First-principles data

compound  space group  theory  result
BaPtZn<sub>2</sub>Sn  I4mm, #107  PET-OMat-S (machine-learned potential)  VRH shear modulus G 16.09 GPa; VRH Young's modulus 44.09 GPa; elastic modulus C<sub>11</sub> 88.84 GPa; elastic modulus C<sub>12</sub> 25.14 GPa; elastic modulus C<sub>13</sub> 52.06 GPa; elastic modulus C<sub>33</sub> 76.62 GPa
ordered Ga<sub>0.5</sub>In<sub>0.5</sub>F<sub>2</sub>  C2/c, #15  PET-MAD-S 1.6 (machine-learned potential)  VRH shear modulus G 21.00 GPa; VRH Young's modulus 54.24 GPa; Poisson's ratio ν<sub>H</sub> in the Hill approximation 0.292; polycrystalline longitudinal sound velocity 3.745 km/s; v<sub>t</sub> (polycrystal) 2.030 km/s; θ<sub>D</sub> from elastic constants 278.8 K
Ti<sub>3</sub>NbN<sub>4</sub>  Pm-3m, #221  PET-OMAD-S (machine-learned potential)  VRH shear modulus G 161.3 GPa; VRH Young's modulus 404.8 GPa; elastic modulus C<sub>11</sub> 597.1 GPa; elastic modulus C<sub>12</sub> 114.3 GPa; elastic modulus C<sub>44</sub> 122.5 GPa; Poisson's ratio ν<sub>H</sub> in the Hill approximation 0.255
Pt<sub>3</sub>Au<sub>2</sub>  R-3m, #166  MACE-MPA-0 (machine-learned potential)  VRH shear modulus G 42.99 GPa; VRH Young's modulus 120.5 GPa; elastic modulus C<sub>11</sub> 298.3 GPa; elastic modulus C<sub>12</sub> 182.1 GPa; elastic modulus C<sub>13</sub> 158.4 GPa; elastic modulus C<sub>33</sub> 259.4 GPa
CoLi<sub>7</sub>  I4/mmm, #139  MACE-MPA-0 (machine-learned potential)  VRH shear modulus G 7.85 GPa; VRH Young's modulus 20.95 GPa; elastic modulus C<sub>11</sub> 29.51 GPa; elastic modulus C<sub>12</sub> 14.39 GPa; elastic modulus C<sub>13</sub> 20.11 GPa; elastic modulus C<sub>33</sub> 22.23 GPa
InGaPoSe2  Cc  DFT-r2SCAN  VRH shear modulus G 13.43 GPa; VRH Young's modulus 33.05 GPa; Poisson's ratio ν<sub>H</sub> in the Hill approximation 0.231; polycrystalline longitudinal sound velocity 2.612 km/s; v<sub>t</sub> (polycrystal) 1.545 km/s
Ba4AsBr4Cl  No. 71  DFT-PBEsol  VRH shear modulus G 11.50 GPa; VRH Young's modulus 29.64 GPa; frequency of the highest optical mode at Γ in the computed cell 152.2 cm-1; Ba<sub>4</sub>AsBr<sub>5</sub>–Ba<sub>4</sub>AsCl<sub>5</sub> mixing energy (Immm endmembers as reference) 6.437 meV atom⁻¹; Poisson's ratio ν<sub>H</sub> in the Hill approximation 0.288; polycrystalline longitudinal sound velocity 2.997 km/s
Sn2PtS4Se2  P3m1  rVV10  VRH shear modulus G 21.61 GPa; VRH Young's modulus 55.18 GPa; elastic modulus C<sub>11</sub> 124.4 GPa; elastic modulus C<sub>12</sub> 40.42 GPa; elastic modulus C<sub>13</sub> 23.55 GPa; elastic modulus C<sub>33</sub> 32.93 GPa
K2CaIBr3  Cm  SevenNet-l3i5+D3(BJ) (machine-learned potential)  VRH shear modulus G 8.98 GPa; VRH Young's modulus 23.09 GPa; frequency of the highest optical mode at Γ in the computed cell 195.6 cm-1; K<sub>2</sub>CaBr<sub>4</sub>–K<sub>2</sub>CaI<sub>4</sub> mixing energy (C2/m endmembers as reference) -6.227 meV atom⁻¹; Poisson's ratio ν<sub>H</sub> in the Hill approximation 0.285; polycrystalline longitudinal sound velocity 2.979 km/s
CsAcSeS  P2/m  PET-OMat-S (machine-learned potential)  VRH shear modulus G 16.77 GPa; VRH Young's modulus 42.44 GPa; frequency of the highest optical mode at Γ in the computed cell 210.0 cm-1; CsAcS<sub>2</sub>–CsAcSe<sub>2</sub> mixing energy (R-3m endmembers as reference) 7.759 meV atom⁻¹; Poisson's ratio ν<sub>H</sub> in the Hill approximation 0.265; polycrystalline longitudinal sound velocity 3.174 km/s
LaYCu<sub>2</sub>O<sub>2</sub>Te<sub>2</sub>  P4mm, #99  MACE-MPA-0 (machine-learned potential)  VRH shear modulus G 26.58 GPa; VRH Young's modulus 71.14 GPa; elastic modulus C<sub>11</sub> 139.3 GPa; elastic modulus C<sub>12</sub> 45.57 GPa; elastic modulus C<sub>13</sub> 52.49 GPa; elastic modulus C<sub>33</sub> 91.37 GPa
ordered MgHf<sub>0.5</sub>Zr<sub>0.5</sub>Cu<sub>2</sub>  P4/mmm, #123  PET-MAD-S 1.6 (machine-learned potential)  VRH shear modulus G 45.71 GPa; VRH Young's modulus 118.7 GPa; elastic modulus C<sub>11</sub> 169.3 GPa; elastic modulus C<sub>12</sub> 45.69 GPa; elastic modulus C<sub>13</sub> 79.44 GPa; elastic modulus C<sub>33</sub> 137.4 GPa
CaZnAuAl  Cmc2<sub>1</sub>, #36  PET-OMat-S (machine-learned potential)  VRH shear modulus G 26.41 GPa; VRH Young's modulus 69.68 GPa; Poisson's ratio ν<sub>H</sub> in the Hill approximation 0.319; polycrystalline longitudinal sound velocity 3.829 km/s; v<sub>t</sub> (polycrystal) 1.973 km/s; θ<sub>D</sub> from elastic constants 241.7 K
ZnTlAlS3Te  P1  PET-OMat-S (machine-learned potential)  VRH shear modulus G 19.03 GPa; VRH Young's modulus 48.10 GPa; frequency of the highest optical mode at Γ in the computed cell 405.4 cm-1; Poisson's ratio ν<sub>H</sub> in the Hill approximation 0.264; polycrystalline longitudinal sound velocity 3.536 km/s; v<sub>t</sub> (polycrystal) 2.003 km/s
CsInO<sub>2</sub>  R-3m, #166  PBEsol+D3  VRH shear modulus G 48.59 GPa; VRH Young's modulus 124.8 GPa; elastic modulus C<sub>11</sub> 184.2 GPa; elastic modulus C<sub>12</sub> 69.91 GPa; elastic modulus C<sub>13</sub> 47.74 GPa
NaSbS2  Pm  PET-OMat-S (machine-learned potential)  VRH shear modulus G 14.91 GPa; VRH Young's modulus 36.51 GPa; Poisson's ratio ν<sub>H</sub> in the Hill approximation 0.224; polycrystalline longitudinal sound velocity 3.472 km/s; v<sub>t</sub> (polycrystal) 2.071 km/s; θ<sub>D</sub> from elastic constants 233.6 K
ordered Cd<sub>0.2</sub>Mg<sub>0.2</sub>Zn<sub>0.6</sub>S<sub>0.2</sub>Te<sub>0.8</sub>  Cm, #8  MACE-MPA-0 (machine-learned potential)  VRH shear modulus G 18.15 GPa; VRH Young's modulus 47.82 GPa; frequency of the highest optical mode at Γ in the computed cell 266.8 cm-1; CdZn<sub>4</sub>STe<sub>4</sub>–CdMg<sub>4</sub>STe<sub>4</sub> mixing energy (Imm2 endmembers as reference) 15.65 meV atom⁻¹; Poisson's ratio ν<sub>H</sub> in the Hill approximation 0.317; polycrystalline longitudinal sound velocity 3.733 km/s
LaNbAl<sub>4</sub>  F-43m, #216  DFT-HSE06  VRH shear modulus G 38.25 GPa; VRH Young's modulus 101.8 GPa; elastic modulus C<sub>11</sub> 173.9 GPa; elastic modulus C<sub>12</sub> 63.11 GPa; elastic modulus C<sub>44</sub> 29.74 GPa; Poisson's ratio ν<sub>H</sub> in the Hill approximation 0.330
HfMoS<sub>2</sub>Te<sub>2</sub>  P-6m2, #187  rVV10  VRH shear modulus G 20.81 GPa; VRH Young's modulus 53.64 GPa; elastic modulus C<sub>11</sub> 123.3 GPa; elastic modulus C<sub>12</sub> 42.44 GPa; elastic modulus C<sub>13</sub> 16.19 GPa; elastic modulus C<sub>33</sub> 43.89 GPa
ScTiAuGa  P4mm, #99  MACE-MPA-0 (machine-learned potential)  VRH shear modulus G 43.11 GPa; VRH Young's modulus 113.2 GPa; elastic modulus C<sub>11</sub> 139.2 GPa; elastic modulus C<sub>12</sub> 60.38 GPa; elastic modulus C<sub>13</sub> 93.79 GPa; elastic modulus C<sub>33</sub> 145.8 GPa
CsAgPo  P4/nmm, #129  PET-MAD-S 1.6 (machine-learned potential)  VRH shear modulus G 8.29 GPa; VRH Young's modulus 21.73 GPa; elastic modulus C<sub>11</sub> 34.53 GPa; elastic modulus C<sub>12</sub> 8.37 GPa; elastic modulus C<sub>13</sub> 14.28 GPa; elastic modulus C<sub>33</sub> 29.49 GPa
LaAgO  P4/nmm, #129  HISS  VRH shear modulus G 25.68 GPa; VRH Young's modulus 67.26 GPa; elastic modulus C<sub>11</sub> 115.0 GPa; elastic modulus C<sub>12</sub> 39.91 GPa; elastic modulus C<sub>13</sub> 36.18 GPa; elastic modulus C<sub>33</sub> 83.21 GPa
YHfZr2N  P4/mmm  PET-MAD-S 1.6 (machine-learned potential)  VRH shear modulus G 58.10 GPa; VRH Young's modulus 147.6 GPa; elastic modulus C<sub>11</sub> 153.5 GPa; elastic modulus C<sub>12</sub> 75.84 GPa; elastic modulus C<sub>13</sub> 81.98 GPa; elastic modulus C<sub>33</sub> 179.9 GPa
Lu2In2GaN5  R-3m  MACE-MPA-0 (machine-learned potential)  VRH shear modulus G 85.34 GPa; VRH Young's modulus 218.4 GPa; elastic modulus C<sub>11</sub> 308.7 GPa; elastic modulus C<sub>12</sub> 121.3 GPa; elastic modulus C<sub>13</sub> 78.06 GPa; elastic modulus C<sub>33</sub> 317.7 GPa
NaLi3H4  Pm-3m  DFT-PBEsol  VRH shear modulus G 33.43 GPa; VRH Young's modulus 74.70 GPa; frequency of the highest optical mode at Γ in the computed cell 1140 cm-1; LiH–NaH mixing energy (Fm-3m endmembers as reference) 58.73 meV atom⁻¹; Poisson's ratio ν<sub>H</sub> in the Hill approximation 0.117; polycrystalline longitudinal sound velocity 8.639 km/s
Li2SiF6  P-31m  DFT-PBEsol  VRH shear modulus G 41.61 GPa; VRH Young's modulus 102.8 GPa; elastic modulus C<sub>11</sub> 114.0 GPa; elastic modulus C<sub>12</sub> 32.78 GPa; elastic modulus C<sub>13</sub> 33.53 GPa
LiHg<sub>2</sub>TlSeS<sub>3</sub>  Cm, #8  PET-MAD-S 1.6 (machine-learned potential)  VRH shear modulus G 14.59 GPa; VRH Young's modulus 39.21 GPa; frequency of the highest optical mode at Γ in the computed cell 362.9 cm-1; LiHg<sub>2</sub>TlS<sub>4</sub>–LiHg<sub>2</sub>TlSe<sub>4</sub> mixing energy (I-42m endmembers as reference) 1.211 meV atom⁻¹; Poisson's ratio ν<sub>H</sub> in the Hill approximation 0.344; polycrystalline longitudinal sound velocity 3.112 km/s
YGaCO  P6<sub>3</sub>mc, #186  MACE-MPA-0+D3(BJ) (machine-learned potential)  VRH shear modulus G 71.00 GPa; VRH Young's modulus 183.1 GPa; elastic modulus C<sub>11</sub> 256.4 GPa; elastic modulus C<sub>12</sub> 89.92 GPa; elastic modulus C<sub>13</sub> 93.07 GPa; elastic modulus C<sub>33</sub> 242.2 GPa
FeRu3Cu2Al6  I4mm  PET-OMat-S (machine-learned potential)  VRH shear modulus G 89.29 GPa; VRH Young's modulus 225.5 GPa; frequency of the highest optical mode at Γ in the computed cell 380.4 cm-1; Fe<sub>2</sub>CuAl<sub>3</sub>–Ru<sub>2</sub>CuAl<sub>3</sub> mixing energy (P4/mmm endmembers as reference) 11.14 meV atom⁻¹; Poisson's ratio ν<sub>H</sub> in the Hill approximation 0.263; polycrystalline longitudinal sound velocity 6.395 km/s
ordered In<sub>0.25</sub>Ga<sub>0.75</sub>P<sub>0.75</sub>Sb<sub>0.25</sub>  P3m1, #156  PET-OMat-S (machine-learned potential)  VRH shear modulus G 32.91 GPa; VRH Young's modulus 83.12 GPa; elastic modulus C<sub>11</sub> 103.9 GPa; elastic modulus C<sub>12</sub> 39.23 GPa; elastic modulus C<sub>13</sub> 26.70 GPa; elastic modulus C<sub>33</sub> 133.6 GPa
AuGaTe<sub>2</sub>  I-42d, #122  SOGGA  VRH shear modulus G 20.52 GPa; VRH Young's modulus 55.00 GPa; elastic modulus C<sub>11</sub> 75.35 GPa; elastic modulus C<sub>12</sub> 49.51 GPa; elastic modulus C<sub>13</sub> 48.72 GPa; elastic modulus C<sub>33</sub> 72.17 GPa
Pt4Pd3In  I4/mmm  SevenNet-0 (machine-learned potential)  VRH shear modulus G 47.30 GPa; VRH Young's modulus 131.2 GPa; elastic modulus C<sub>11</sub> 231.5 GPa; elastic modulus C<sub>12</sub> 182.7 GPa; elastic modulus C<sub>13</sub> 173.2 GPa; elastic modulus C<sub>33</sub> 222.5 GPa